{"compound": "CrPd5Te", "space_group": "P4/mmm", "system": "at 16 GPa", "method": "HSE06", "net moment [μB per atom]": 0.00}
{"compound": "LaNiO3", "space_group": "R-3c", "method": "rVV10", "density of states within about 0.2 eV of the Fermi level [states/eV per atom]": 0.340}
{"compound": "Sr3Bi2Se6", "space_group": "R-3m", "system": "+2.4% uniaxial strain along [1-100]", "method": "r2SCAN+D3(BJ)", "mean transverse strain [%]": -0.727}
{"compound": "CoNi2Pd", "space_group": "P4/mmm", "method": "WC", "net moment [μB per atom]": 0.84}
{"compound": "CoO₆Sr₃Zn", "space_group": "R3̄c", "system": "in the ferromagnetic phase", "method": "r2SCAN", "net moment [μB per atom]": 0.09}
{"compound": "C15 Al₂Tm", "method": "rSCAN", "net moment [μB per atom]": 0.51, "observed": "saturation moment per atom 1.6 μB (cubic, low temperature, magnetization)"}
{"compound": "ordered GaAs₀.₄Sb₀.₆", "space_group": "R3m", "method": "vdW-DF-cx", "computed band gap [eV]": 0.00}
{"compound": "LiYRhSb", "space_group": "F-43m", "method": "r2SCAN", "density [g/cm³]": 7.336, "mean distance to the nearest neighbour [Å]": 2.867, "lattice constant a [Å]": 6.621, "mean distance from the Y site to its 8 nearest neighbours [Å]": 2.867}
{"compound": "NiAuAg3In", "space_group": "P-6m2", "system": "on the lattice of NiAuCu3In", "method": "LAK", "density of states within about 0.2 eV of the Fermi level [states/eV per atom]": 0.292}
{"compound": "BaPt3Cu2", "space_group": "P6/mmm", "system": "-2.4% uniaxial strain along [0001]", "method": "PBEsol", "volume [Å³ per atom]": 17.4}
{"compound": "O₄PRb₂Tl", "space_group": "Imm2", "method": "HSE06", "computed smallest direct gap [eV]": 5.154, "median energy of the optical transitions [eV]": 11.58}
{"compound": "Ca5Au4Mg", "space_group": "P4/mmm", "method": "LDA (VWN)", "density of states within about 0.2 eV of the Fermi level [states/eV per atom]": 0.698}
{"compound": "MgIn2Te4", "space_group": "I422", "system": "at 4 GPa", "method": "PBEsol", "volume [Å³ per atom]": 28.3}
{"compound": "Sc3CuPd", "space_group": "P2/m", "method": "HSE06", "energy of formation [eV per atom]": -0.44}
{"compound": "Fe₃Ta", "space_group": "Fm3̄m", "method": "OFR2", "volume [Å³ per atom]": 12.4}
{"compound": "Cs₆OTe₂", "space_group": "P3̄m1", "system": "under an applied pressure of 0.5 GPa", "method": "PBEsol", "onset of strong absorption (10 per μm) [eV]": 2.489, "reflectance at 589 nm [%]": 20.99, "refractive index at 589 nm": 2.690, "extinction coefficient at 589 nm": 0.058, "refractive index at 193 nm": 1.490, "extinction coefficient at 193 nm": 1.043}